CdIn₄Sb₄S(510) (No. 8) was studied in r²SCAN+rVV10, where its surface energy equals 0.5 J/m².

Within r2SCAN meta-GGA, the (0001) surface of Y8CN3 (R-3m) is found to have a surface energy of 0.9 J/m².

SrNi₂Ir₃(10-11) (No. 191) (no spin) was studied in r2SCAN meta-GGA, where its surface energy equals 2.0 J/m².

The (001) surface of BiAsO4 (I41/a) was studied in r²SCAN+rVV10, where its surface energy equals 0.8 J/m².

Within r2SCAN meta-GGA, La₂SbH₃(111) (No. 12) is found to have a surface energy of 0.7 J/m².

Within r2SCAN meta-GGA, Ba₃Ti₃O₆(BO₃)₂(10-11) (No. 189) is found to have a surface energy of 0.9 J/m².

The (201) face of BaLaCuO₂(BO₃) (No. 100) was studied in r2SCAN meta-GGA (remark: may be polar), where its surface energy equals 1.1 J/m².

CaMgSi(210) (No. 62) was studied in DFT (PBEsol), where its surface energy equals 0.9 J/m².

Within r2SCAN meta-GGA, Nb₃Tc(212) (No. 123) is found to have a surface energy of 2.8 J/m².

Within r2SCAN meta-GGA, Pb₁₆FeZr₁₅O₄₈(10-1) (No. 1) (remark: may be polar) is found to have a surface energy of 1.0 J/m².

Within r²SCAN+rVV10, InPS₄(301) (No. 82) is found to have a surface energy of 0.5 J/m².

Within r2SCAN meta-GGA, Co₄AlGe₃(11-20) (No. 146) is found to have a surface energy of 1.6 J/m².